## free-OH-terminated a-SiO$_2$, reconstructed, then dosed with HF at 5.5 nm⁻², recoil ejection of HF from the surface, kick along the outward normal to the group HF as a whole, which has no covalent bonds to the surface and whose F lies 2.78 Å below the highest atom, 1.45 nm² cell at 0 K
r2SCAN molecular dynamics results
remark: not checked against measurements; may be off, as the trajectory didn't conserve energy well; a learned potential made the glass
estimated outward kinetic energy E$_k$ retained by HF after ejection by a recoil of 1.144 eV: 0.07 eV